Simulation summary

- YNi<sub>4</sub>PSe<sub>4</sub> [C2/m]: r²SCAN+rVV10 ΔH<sub>f</sub> -0.64 eV per atom
- Ni<sub>5</sub>SnF<sub>12</sub> [I4<sub>1</sub>md]: r²SCAN+U V/N 12.3 Å3/atom
- LaYSiS<sub>5</sub> [P2<sub>1</sub>/c]: r²SCAN+rVV10 ΔH<sub>f</sub> -1.82 eV per atom
- MnFe [Pm-3m]: r²SCAN total magnetic moment per atom 0.00 μ_B/atom
- Ti2RuO6 [P-421m]: r²SCAN+U total magnetic moment per atom 0.00 μ_B/atom
- NaTiHg [Pbcm]: r²SCAN ΔH<sub>f</sub> -0.14 eV per atom
- (311) CaCO<sub>3</sub> surface [C222<sub>1</sub>]: r²SCAN (remark: may be polar) surface energy per unit area 1.20 J m-2 [experimental value: CaCO3 (R-3c): surface energy 0.23 J/m² (single crystal, 298 K)]
- FePd<sub>3</sub>GaAl<sub>3</sub> [R3m]: r²SCAN ΔH<sub>f</sub> -0.64 eV per atom
- CuFeInO<sub>4</sub> [P2<sub>1</sub>/m]: r²SCAN+U theoretical VBM–CBM gap 1.90 eV
- Ca<sub>3</sub>Y<sub>2</sub>Sb<sub>4</sub> [P-1]: r²SCAN total magnetic moment per atom 0.00 μ_B/atom
- Ba<sub>2</sub>Sn<sub>2</sub>Te [I4/mmm]: r²SCAN calculated density 5.52 g/cm3, energy relative to competing phases 139 meV/atom, cohesive energy of the solid 3.70 eV per atom, electronic density of states at the Fermi level N(E<sub>F</sub>) 0.44 per eV per atom
- Rb<sub>6</sub>S<sub>5</sub>F<sub>2</sub> [P1]: r²SCAN+rVV10 V/N 28.2 Å3/atom
- Ga<sub>2</sub>MoO<sub>5</sub> [Pnnm]: r²SCAN V/N 12.6 Å3/atom
- Mn<sub>3</sub>O<sub>4</sub>F<sub>2</sub> [P4<sub>2</sub>/mnm]: r²SCAN+U theoretical VBM–CBM gap 0.00 eV
- Ru3Pt3Ga [P63/m]: r²SCAN V/N 14.3 Å3/atom
- CaIr<sub>3</sub> [Cmcm]: r²SCAN ΔH<sub>f</sub> -0.08 eV per atom